CHCHCHCO* dissociation to CCHCHCO* + H* at the (0001) surface of ruthenium by harmonic transition-state theory on rev-vdW-DF2 (remark: this method missed its lab check on barriers) → log10 of the forward rate constant in s⁻¹ at 200 °C 11.4, log10 of the forward rate constant in s⁻¹ at 300 °C 11.7, log10 of the forward rate constant in s⁻¹ at 400 °C 12.0, log₁₀(k_−1/s⁻¹), reverse step, per site with θ = 1 for each reacting adsorbate, T = 300 °C 7.8
aqueous conversion of [Ce(HSO4)(H2O)7]²⁺ (square antiprismatic, doublet, ligand bound by 1 sulfuryl O, protonated at sulfuryl O) to [Ce(HSO4)(H2O)7]²⁺ (capped square antiprismatic, doublet, ligand bound by 2 sulfuryl O, protonated at sulfuryl O), ligand, in any protonation state: sulfate by PBE0-D3(BJ)/SMD//B3LYP-D4 with no outer waters (remark: not checked against measurements) → ΔG°(25 °C) 10.2 kJ/mol
sapphire (aluminium oxide), iron interstitial defect, charge 0, spin 1, about S6 symmetry, nucleus: Fe with 2 Al at 2.13 Å and 6 O at 2.13 Å, part of the defect and with the most spin by hybrid DFT (HSE06) (remark: transition-metal guests' couplings missed their lab check; the orbital term is left out, and may be large) → isotropic ⁵⁷Fe hyperfine coupling constant A<sub>iso</sub> -31.9 MHz, iron-57 axial hyperfine constant (A∥ − A<sub>iso</sub>)/2 -3.80 MHz
Zn + Y system (two neutral atoms in free space), lowest electronic state found, relative to the separate atoms by scalar-relativistic r²SCAN (remark: not checked against measurements) → E<sub>int</sub> at R = 0.25 Å 11822.9 eV, E<sub>int</sub> at R = 0.3 Å 7594.6 eV, E<sub>int</sub> at R = 0.35 Å 5088.6 eV, E<sub>int</sub> at R = 0.4 Å 3552.8 eV, E<sub>int</sub> at R = 0.45 Å 2531.1 eV, E<sub>int</sub> at R = 0.5 Å 1851.6 eV
Mo(CH3C(CH2)(CH3)N)((CH3)3CN)(N(CH3)2)2 adsorbed on Mo(110) by rev-vdW-DF2 (remark: some starts fell apart, so it may be short-lived) → longest Mo-N bond length in the adsorbate 2.23 Å, longest C-N bond length in the adsorbate 1.53 Å
amorphous Ga-Zn-O with Ga:Zn = 1:2, Ga atom (bonded to 4 O; to 5 O without the defect; 3.41 Å from the defect) at interstitial H (charge -1; as H on metal; nearest metals Zn at 1.6 Å, Zn at 1.8 Å, Ga at 2.8 Å, Ga at 2.9 Å and Ga at 3.1 Å) by DFT (r2SCAN) (remark: such values missed their lab check; a learned potential made the glass; usually not the lowest form at this charge) → gallium-71 quadrupolar coupling C_Q -12.5 MHz, EFG tensor asymmetry 0.68
(001) face of bare monoclinic HfO<sub>2</sub>, ordered monolayer of the carboxylic acid C12H24O2 (R-COOH → RCOO* + H*, R = undecyl, H* on a surface anion), 3.79 molecules per nm², 1 per cell by optB88-vdW on rev-vdW-DF2 geometries (remark: this kind of calculation missed its lab check; such changes were mostly too negative; includes a rearrangement of the surface) → work function shift ΔΦ on coating (vacuum-level step, excluding band bending) -1.75 eV
alpha-quartz silicon dioxide (P3<sub>2</sub>21, #154), iridium interstitial defect, net spin 0 μB at charge -1 and 1 μB at charge -2, in a metastable form at charge -2 by HISS (remark: such values missed their lab check) → vertical electron photoionization energy of the defect in charge state -2 2.06 eV, vertical emission energy for radiative hole capture at charge state -2 6.91 eV